Calculated properties

Crystal; Symmetry; Case; Functional; E_f [eV/atom]; observed
monoclinic yttrium rhenium oxide (Y5Re2O12); C2/m; -; PBE; -2.92; -
monoclinic RbCr5Te2Se6; C2/m; -; r²SCAN; -0.86; -
trigonal Nb2AsTe2; P-3m1; -; r2SCAN+D4; -0.63; -
triclinic lithium hafnium iodide (LiHfI4); P-1; -; r2SCAN+rVV10; -1.04; -
Sr5I2O12; P1; no spin; PBE; -1.82; Sr5I2O12 (phase not stated): formation enthalpy = -950.1 kcal/mol, or -2.168 eV/atom (298 K)
baddeleyite-type NbON; P2_1/c; -; r2SCANh; -2.00; -
tetragonal cerium titanium oxide (Ce2Ti3O9); P4/mmm; -; r2SCAN+U; -3.54; -
tetragonal tantalum osmium silicide (Ta5OsSi2); I4/mcm; -; PBE; -0.41; -
AgPaF6; R-3m; -; r²SCAN; -3.26; -
Ca4U2O9; P3c1; -; r²SCAN; -3.47; -
orthorhombic thulium iridium germanide (TmIrGe2); Immm; -; r²SCAN; -0.85; -
AcCl2F; C2/m; -; optB86b-vdW; -3.27; -